Mg2GeSiP4 (I-4) | DFT-PBEsol | enthalpy of formation -0.36 eV/atom
Ir2LaSiAs (I4mm) | DFT-r2SCAN | enthalpy of formation -0.96 eV/atom
Al3GaCu2 (P-4m2) | DFT-r2SCAN | enthalpy of formation -0.19 eV/atom
AlTiTa2N2 (P4/nmm) | DFT-PBEsol | enthalpy of formation -0.76 eV/atom